Simulation summary

Crystal; Space group; Case; Functional; Result
Ca3SiO5; P63mc; -; r²SCAN; "rms displacement along one axis at 298 K (Ca) 0.080 Å; rms displacement along one axis at 298 K (Si) 0.067 Å; rms displacement along one axis at 298 K (O) 0.092 Å"
Y6MoO12; R-3; Mo 3d core level, reference: molybdenum, in space group 229; r²SCAN; "binding energy from the valence band top 230.72 eV; binding energy shift 2.82 eV; initial state part of the shift 1.45 eV; screening part of the shift 1.37 eV"